Simulation summary

PBEsol+DMFT run on Co2PSiY (space group I4mm, No. 107), iron atom occupying a cobalt lattice site (Fe_Co), 1 in 10 finished: maximum long-time d-shell magnetic moment in the paramagnetic phase = 0.260 μB, maximum instantaneous local moment of a d shell = 1.671 μB
PBEsol+DMFT run on GaInLa6Mn2S14 (space group P3, No. 143) (remark: not the ground state) finished: maximum long-time d-shell magnetic moment in the paramagnetic phase = 4.709 μB, maximum instantaneous local moment of a d shell = 4.740 μB
PBEsol+DMFT run on BaCaFeN2 (space group C2/m, No. 12) (remark: not the ground state) finished: maximum long-time d-shell magnetic moment in the paramagnetic phase = 2.822 μB, maximum instantaneous local moment of a d shell = 3.033 μB
PBEsol+DMFT run on FeMn2Ni (space group I-4m2, No. 119), (100) facet, 5.2 Å film finished: maximum long-time d-shell magnetic moment in the paramagnetic phase = 3.469 μB, maximum instantaneous local moment of a d shell = 3.640 μB
PBEsol+DMFT run on Al3Ge2MnY3 (space group P-62m, No. 189) finished: maximum long-time d-shell magnetic moment in the paramagnetic phase = 2.166 μB, maximum instantaneous local moment of a d shell = 2.699 μB
PBEsol+DMFT run on β1-Ni3Si finished: maximum long-time d-shell magnetic moment in the paramagnetic phase = 0.074 μB, maximum instantaneous local moment of a d shell = 1.002 μB
PBEsol+DMFT run on Mg4VO5 (space group I4/m) (remark: not the ground state) finished: maximum long-time d-shell magnetic moment in the paramagnetic phase = 2.921 μB, maximum instantaneous local moment of a d shell = 2.993 μB
PBEsol+DMFT run on Al4PtRu3 (space group R-3m, No. 166) finished: maximum long-time d-shell magnetic moment in the paramagnetic phase = 0.072 μB, maximum instantaneous local moment of a d shell = 1.356 μB
PBEsol+DMFT run on Co3CuNi4 (space group P2/m, No. 10) finished: maximum long-time d-shell magnetic moment in the paramagnetic phase = 1.133 μB, maximum instantaneous local moment of a d shell = 1.696 μB, mass enhancement m*/m = 2.629
PBEsol+DMFT run on LiMnSb (space group P4/nmm, No. 129), sulfur atom occupying an antimony lattice site (S_Sb), 1 in 8 finished: maximum long-time d-shell magnetic moment in the paramagnetic phase = 4.701 μB, maximum instantaneous local moment of a d shell = 4.734 μB
PBEsol+DMFT run on Co4Ni8Y (space group C2/m, No. 12), neutral cobalt on the nickel site (Co_Ni) (10-fold site), 26-atom cell finished: maximum long-time d-shell magnetic moment in the paramagnetic phase = 0.966 μB, maximum instantaneous local moment of a d shell = 1.633 μB
PBEsol+DMFT run on NbMoWCrN2 (space group P4mm) finished: maximum long-time d-shell magnetic moment in the paramagnetic phase = 1.728 μB, maximum instantaneous local moment of a d shell = 2.421 μB
PBEsol+DMFT run on 1T-Se2Ti, molybdenum atom occupying a titanium lattice site (Mo_Ti), 1 in 9 finished: maximum long-time d-shell magnetic moment in the paramagnetic phase = 1.089 μB, maximum instantaneous local moment of a d shell = 2.064 μB
PBEsol+DMFT run on NiRh4Si2 (space group R-3m, No. 166), (0001) facet, 13.1 Å film finished: maximum long-time d-shell magnetic moment in the paramagnetic phase = 0.419 μB, maximum instantaneous local moment of a d shell = 1.194 μB, mass enhancement m*/m = 1.578
PBEsol+DMFT run on ZrNbO4 (space group I41md), (110) surface, 9.6 Å film finished: maximum long-time d-shell magnetic moment in the paramagnetic phase = 0.163 μB, maximum instantaneous local moment of a d shell = 1.490 μB
PBEsol+DMFT run on Zr6RuInSi (space group P-6) finished: maximum long-time d-shell magnetic moment in the paramagnetic phase = 0.032 μB, maximum instantaneous local moment of a d shell = 1.498 μB, mass enhancement m*/m = 1.010
PBEsol+DMFT run on Co2LaP2 (space group P4/nmm, No. 129) finished: maximum long-time d-shell magnetic moment in the paramagnetic phase = 0.412 μB, maximum instantaneous local moment of a d shell = 1.449 μB, mass enhancement m*/m = 1.571
PBEsol+DMFT run on TiZn3 (space group P63/mmc, No. 194), (0001) facet, 4.3 Å film finished: maximum long-time d-shell magnetic moment in the paramagnetic phase = 0.568 μB, maximum instantaneous local moment of a d shell = 1.907 μB, mass enhancement m*/m = 1.375
PBEsol+DMFT run on CoNi2Pd (space group I-4m2, No. 119) finished: maximum long-time d-shell magnetic moment in the paramagnetic phase = 1.630 μB, maximum instantaneous local moment of a d shell = 1.883 μB
PBEsol+DMFT run on Co6Ge5Mn6W (space group P-62m, No. 189), far pair finished: maximum long-time d-shell magnetic moment in the paramagnetic phase = 2.390 μB, maximum instantaneous local moment of a d shell = 2.876 μB
PBEsol+DMFT run on Al15AsMn16 (space group Fm-3m, No. 225) finished: maximum long-time d-shell magnetic moment in the paramagnetic phase = 2.483 μB, maximum instantaneous local moment of a d shell = 2.921 μB
PBEsol+DMFT run on CoMo3 (space group Pm-3n, No. 223), iron atom occupying a cobalt lattice site (Fe_Co), 1 in 8 finished: maximum long-time d-shell magnetic moment in the paramagnetic phase = 1.393 μB, maximum instantaneous local moment of a d shell = 2.182 μB
PBEsol+DMFT run on LaFe3B4O12 (space group R32), S substituting for O (site 3 of 3), 8.33% S (remark: not the ground state) finished: maximum long-time d-shell magnetic moment in the paramagnetic phase = 4.759 μB, maximum instantaneous local moment of a d shell = 4.781 μB
PBEsol+DMFT run on LaCoGeN (space group P4/nmm), neutral Co vacancy, 32-atom cell finished: maximum long-time d-shell magnetic moment in the paramagnetic phase = 0.266 μB, maximum instantaneous local moment of a d shell = 1.409 μB
PBEsol+DMFT run on Co2GaIr2Mn2Si (space group P-4m2, No. 115), aluminum atom occupying a gallium lattice site (Al_Ga), 1 in 4 finished: maximum long-time d-shell magnetic moment in the paramagnetic phase = 3.602 μB, maximum instantaneous local moment of a d shell = 3.754 μB
PBEsol+DMFT run on D022 Al3V, lithium atom occupying an aluminum lattice site (Li_Al) (site 2 of 2), 1 in 27 finished: maximum long-time d-shell magnetic moment in the paramagnetic phase = 0.286 μB, maximum instantaneous local moment of a d shell = 1.874 μB
PBEsol+DMFT run on Co4Mg3Ti (space group P4/mmm, No. 123) finished: maximum long-time d-shell magnetic moment in the paramagnetic phase = 0.207 μB, maximum instantaneous local moment of a d shell = 1.637 μB, mass enhancement m*/m = 1.492
PBEsol+DMFT run on CuF3Na (space group Pnma, No. 62), (001) facet, 5.4 Å film finished: maximum long-time d-shell magnetic moment in the paramagnetic phase = 0.964 μB, maximum instantaneous local moment of a d shell = 0.986 μB
PBEsol+DMFT run on Rh8Sn (space group I4/mmm), (001) surface, 5.8 Å film finished: maximum long-time d-shell magnetic moment in the paramagnetic phase = 0.215 μB, maximum instantaneous local moment of a d shell = 1.309 μB, mass enhancement m*/m = 1.305
PBEsol+DMFT run on IrLaPd (space group Imma, No. 74) finished: maximum long-time d-shell magnetic moment in the paramagnetic phase = 0.020 μB, maximum instantaneous local moment of a d shell = 0.784 μB, mass enhancement m*/m = 1.011
PBEsol+DMFT run on AlB2Fe2 (space group P4/mbm, No. 127), (101) facet, 8.8 Å film finished: maximum long-time d-shell magnetic moment in the paramagnetic phase = 0.842 μB, maximum instantaneous local moment of a d shell = 1.871 μB, mass enhancement m*/m = 1.901
PBEsol+DMFT run on Mn8Si (space group I4/mmm), (110) surface, 10.4 Å film finished: maximum long-time d-shell magnetic moment in the paramagnetic phase = 2.897 μB, maximum instantaneous local moment of a d shell = 3.239 μB